DFT results

When the reaction S-S + NH3 → S-NH2 + H-S of one molecule with one S-S bond in amorphous phase of GeS2 (at one 2.06 Å bond picked as typical, with the attacked S bonded to 2 S, and the leaving S to 1 S and 1 Ge at an angle of 96° to the bond, with the molecule beside it, before it reacts) is calculated with r2SCAN+rVV10 (remark: a learned potential made the glass), the distance between the attacked and leaving S atoms is 2.04 Å, the S···N separation of the attacked centre and the guest molecule's N is 3.74 Å, the distance between the N of the molecule and the transferred H is 1.02 Å and the S···H distance (leaving atom to transferred atom) is 5.04 Å.